InGaZnO4 (R3m) with Sb on 4% of the Zn sites (4.9×10²⁰ cm⁻³), crystal with Ga and Zn in separate layers, periodic array of neutral dopants, at the undoped r2SCAN lattice, site symmetry m by r2SCAN meta-GGA (remark: not checked against measurements) => lattice strain Δc/c₀ at zero stress 0.395 %, stress-free strain perpendicular to c 0.151 %, doping-induced linear strain coefficient β (ε = βN) 4.73 Å3, theoretical band gap change due to dopant-induced lattice strain alone -0.031 eV
2H-MoTe₂:Os (P63/mmc, [Os] = 5.4×10²⁰ cm⁻³, 4.17% of Mo sites), bulk layered crystal, periodic array of neutral dopants, at the undoped r2SCAN+rVV10 lattice, site symmetry mm2 by r²SCAN+rVV10 (remark: not checked against measurements) => lattice strain Δc/c₀ at zero stress -0.098 %, stress-free strain perpendicular to c 0.101 %, doping-induced linear strain coefficient β (ε = βN) 0.64 Å3, theoretical band gap change due to dopant-induced lattice strain alone -0.008 eV